DFT results

Crystal; System; Method; Closest O···Ru contact, O of the molecule to Ru of the surface [Å]; Height of the precursor Ru atom above the topmost heavy atom of the undisturbed layer [Å]; q_Bader of the adsorbed molecule [e]
Ru(0001) (clean surface); "RuO4 adsorbed on a full inhibitor layer of pyridine (bound by pyridine → pyridine*; 2.5 per nm²), 1.57 nm² cell"; r2SCAN+rVV10; 2.00; 1.1; -1.33